Computed values

GaRbGeBr2Cl4 in No. 5 by DFT-HSE06 (remark: doubtful: it includes the strain energy of another functional's geometry) => mixing energy relative to RbGaGeBr6 and RbGaGeCl6 in the P312 structure -0.185 meV/atom